DFT results

r²SCAN gives Ce3N4 in I-43d an E_f of -1.5 eV/atom. r²SCAN gives the (110) surface of CoNb4S4 in C2/m a surface energy per unit area of 1.2 J/m^2. r²SCAN+U gives CoO₂ (cobalt dioxide) in I4₁/amd, No. 141 an E_f of -0.8 eV/atom. r²SCAN+rVV10 gives Si16S31 in P1 an E_ST (hole) of 0.73 eV and a depth of the in-gap state of the self-trapped hole of 1.48 eV.